Simulation summary

Task: estimate the LAK on r2SCAN geometries result for an O atom (bonded to 2 Ga and 1 Zn; 2.54 Å from the defect) at an O vacancy holding one H (charge -1; as H on metal; the missing O was bonded to 2 Ga and 1 Zn; nearest metals Ga at 1.6 Å, Ga at 1.6 Å, Zn at 2.3 Å, Ga at 2.9 Å and Ga at 3.1 Å) in amorphous gallium zinc oxide with an atomic Ga:Zn ratio of 5:1 (remark: such values missed their lab check; a learned potential made the glass; metals trap two of the electrons).
Answer: quadrupole coupling C_Q of ¹⁷O 4.58 MHz

Task: estimate the DFT-HSE06 result for C substituting for Si near the interface of nitrided SiO2 with 4H-SiC(11-20) (3.7 Å into the 4H-SiC from interface 1, at a site bonded to 4 C) (remark: one site in one model).
Answer: net spin moment (charge state 0) 0.00 μB, length of the C atom's shortest bond, to C (charge state 0) 1.651 Å and intrinsic atomic orbital (IAO) charge of the C atom (charge state 0) 0.09 e

Q: What does PBE0-D3(BJ)/SMD//B3LYP-D4 give for the reaction of the silicon oxynitride model cluster Si(OSiH3)3-NHSiH3 with aqueous H2F3⁻ to break the Si–N bond (3 further explicit waters, etchant at 1 mol/L, associative path) (remark: this method missed its lab check; the change with temperature is unreliable; ωB97M-V's Si-N barriers are far below those from measured etch rates)?
A: The log10 of the Eyring rate per bond in s⁻¹ (80 °C, 1 mol/L of etchant) is 2.1.

Task: estimate the DFT-PBEsol result for the band of the bend of OH bonded to two Hf (the highest in wavenumber of 4 such; 3 modes per cell) at the reacting site before the step O-H* + (O)2HfCl2* → (O)3HfCl* + HCl (earlier: HfCl4 binds at O-H and loses Cl as HCl, then the grafted group loses Cl as HCl to another O-H; one surface proton had also moved) on hydroxylated m-HfO2(001) with 7.6 bridging OH/nm² (1.1 nm² cell) (remark: such values missed their lab check in r2SCAN+rVV10).
Answer: harmonic wavenumber (intensity-weighted mean) 1164 cm-1

Q: What does transition-state theory on ωB97M-V//r2SCAN+rVV10 give for the etch step CH2F2(g) → CH2F (on 1 O and 1 Sr) + F (on 2 Sr), with the surface's Ti-O and Sr-O parted (CH2F2 breaking its C-F bond) on clean SrO-terminated (001) surface of tetragonal SrTiO3 (1.21 nm² cell) (remark: not checked against measurements)?
A: The log10 of the rate of crossing the barrier in s⁻¹ (from the gas at 1 Torr, per free site, 25 °C) is -25.3, the log10 of the rate of crossing the barrier in s⁻¹ (from the gas at 1 Torr, per free site, 250 °C) is -13.7, the log10 of the rate of crossing the barrier in s⁻¹ (from the gas at 1 Torr, per free site, 600 °C) is -7.2, the log10 of the rate constant of crossing the barrier in s⁻¹ (from the adsorbed state, 25 °C) is -22.9, the log10 of the rate constant of crossing the barrier in s⁻¹ (from the adsorbed state, 250 °C) is -7.7 and the log10 of the rate constant of crossing the barrier in s⁻¹ (from the adsorbed state, 600 °C) is 0.4.

Q: What does DFT-HSE06 give for Cd replacing Ge in rutile germanium(IV) oxide (space group P4_2/mnm) (charge 0, spin 1, about D2h symmetry, nucleus: O with 2 Ge at 1.84 to 1.87 Å and 1 Cd at 2.06 Å, 2.06 Å from the atom with the most spin, mean of 4 alike)?
A: The isotropic ¹⁷O hyperfine coupling a is -22.3 MHz, the axial ¹⁷O hyperfine coupling b (A∥ = a + 2b) is -21.7 MHz, the quadrupole coupling eQVzz/h of ¹⁷O is 9.30 MHz, the field-gradient asymmetry η is 0.15, the net spin on the atom (in its Voronoi cell) is 0.250 electrons and the net s spin on the atom (in its PAW sphere) is 0.007 electrons.

Task: estimate the HISS result for an O vacancy with added F near the interface of Al2O3 on Ga-terminated GaAs(001) (0.1 Å into the amorphous Al2O3 from interface 1, the upper cation-terminated (001) face of GaAs against Al2O3) (remark: one site in one model; includes a wider rearrangement of the stack; a lower structure may be missing; not checked against measurements).
Answer: passivation reaction energy (negative if exothermic) exchanging atoms with F2 molecules (Fermi level at mid-gap of GaAs) -3.89 eV and passivation reaction energy (negative if exothermic) from HF, releasing 1/2 H2 (Fermi level at mid-gap of GaAs) -0.85 eV

Q: What does HISS give for a pair made of Sc replacing Hf and the H interstitial in ordered Hf0.5Zr0.5O2 (space group Pc) (net spin 0 μB at charge 0 and 1 μB at charge -1) (remark: one charge is never the lowest (negative U); the host itself traps this carrier about as well; this method missed its lab check)?
A: The transition level above valence band (0/-1) is 6.17 eV and the transition level below conduction band (0/-1) is 0.32 eV.